Calculated properties

Task: estimate the r2SCAN result for Pd8Au2Te (C2/m, #12).
Answer: EFG Vzz (Te) -5.17 ×10²¹ V/m² and electric field gradient asymmetry η at the tellurium nucleus 0.71

Task: estimate the r2SCAN result for Ta2Mo9 (C2/m, #12).
Answer: volume per atom 16.0 Å3/atom